First-principles data

Formula; Space group; System; Functional; Remark; Result
PbHg3Te4; No. 6; -; r²SCAN; doubtful: a label or description may not fit the structure that was computed; "mean density of states in a window of roughly ±0.4 eV centred on EF 0.218 states/eV per atom; energy relative to the ordered Amm2 structure -0.003 meV/atom"
V2GaS4; No. 141; +2% uniaxial strain along [110]; PBEsol+DMFT; -; "largest screened d-shell local moment in the paramagnetic phase 2.386 Bohr magnetons; instantaneous d-shell moment (maximum over sites) 2.689 Bohr magnetons"